Zn2Au2Ca3Sb4 (P-3m1, trigonal)
functional: PBEsol
near-Fermi-level density of states (DOS, window half-width ≈ 0.4 eV): 0.145 states/eV per atom

Cu5YLa4 (P4/mmm, tetragonal)
functional: vdW-DF-C09
near-Fermi-level density of states (DOS, window half-width ≈ 0.4 eV): 1.003 states/eV per atom